GaZnAgSe3 (Cm) by AMSET without the carriers' screening of phonons (r2SCAN's bands fitted to HSE06's, with spin-orbit coupling) => Seebeck coefficient calculated with AMSET at 900 K and an electron concentration of 10¹⁹ cm⁻³ -193 uV/K, electron POP scattering rate at 900 K (undoped crystal) 89.1 per ps, polar optical phonon (POP) fraction of intrinsic electron scattering at 900 K 94 %
MoSc2O6 (P321), temperature: 900, bands: hse06, carriers: electrons, doping: 19 by AMSET without the carriers' screening of phonons (r2SCAN's bands fitted to HSE06's, with spin-orbit coupling) => Seebeck coefficient calculated with AMSET at 900 K and an electron concentration of 10¹⁹ cm⁻³ -477 uV/K, AMSET-calculated power factor (PF) at 900 K, maximised over electron concentration 0.9 μW/(cm K²), AMSET power factor at 900 K and optimal electron doping along the most favourable axis 1.3 μW/(cm K²), AMSET n-type PF_best/PF_worst at 900 K and the optimal doping for the best axis 1.9, ZT at optimal n-type doping (T = 900 K, assumed κ_L) 0.08
stannite ZnCu2SiTe4 by AMSET without the carriers' screening of phonons (r2SCAN's bands fitted to HSE06's, with spin-orbit coupling) => Seebeck coefficient calculated with AMSET at 900 K and an electron concentration of 10¹⁹ cm⁻³ -330 uV/K, electron POP scattering rate at 900 K (undoped crystal) 41.3 per ps
ordered Cd0.5Zn0.5Te0.75Se0.25 (C2) by AMSET without the carriers' screening of phonons (r2SCAN's bands fitted to HSE06's, with spin-orbit coupling) => Seebeck coefficient calculated with AMSET at 900 K and an electron concentration of 10¹⁹ cm⁻³ -183 uV/K, electron POP scattering rate at 900 K (undoped crystal) 95.1 per ps, polar optical phonon (POP) fraction of intrinsic electron scattering at 900 K 94 %
InScTe3 (Cmc21) by AMSET without the carriers' screening of phonons (r2SCAN's bands fitted to HSE06's, with spin-orbit coupling) => Seebeck coefficient calculated with AMSET at 900 K and an electron concentration of 10¹⁹ cm⁻³ -443 uV/K, electron POP scattering rate at 900 K (undoped crystal) 160.6 per ps
Cu2Ba4O7 (C2/m), temperature: 900, bands: hse06, carriers: electrons, doping: 19 by AMSET without the carriers' screening of phonons (r2SCAN's bands fitted to HSE06's, with spin-orbit coupling) => Seebeck coefficient calculated with AMSET at 900 K and an electron concentration of 10¹⁹ cm⁻³ -518 uV/K, AMSET-calculated power factor (PF) at 900 K, maximised over electron concentration 0.7 μW/(cm K²), AMSET power factor at 900 K and optimal electron doping along the most favourable axis 1.9 μW/(cm K²), AMSET n-type PF_best/PF_worst at 900 K and the optimal doping for the best axis 28.3, ZT at optimal n-type doping (T = 900 K, assumed κ_L) 0.07
Zn2MgTe3 (Cc) by AMSET without the carriers' screening of phonons (r2SCAN's bands fitted to HSE06's, with spin-orbit coupling) => Seebeck coefficient calculated with AMSET at 900 K and an electron concentration of 10¹⁹ cm⁻³ -212 uV/K, electron POP scattering rate at 900 K (undoped crystal) 84.0 per ps, polar optical phonon (POP) fraction of intrinsic electron scattering at 900 K 92 %
GaAl4Sb5 (Imm2) by AMSET without the carriers' screening of phonons (r2SCAN's bands fitted to HSE06's, with spin-orbit coupling) => Seebeck coefficient calculated with AMSET at 900 K and an electron concentration of 10¹⁹ cm⁻³ -444 uV/K, electron POP scattering rate at 900 K (undoped crystal) 33.4 per ps